Computed values

We ran PBEsol on anti-Ruddlesden–Popper Ba4As2O (+2.4% biaxial strain in the (100) plane) and found that its mean atomic volume is 33.7 Å³ per atom.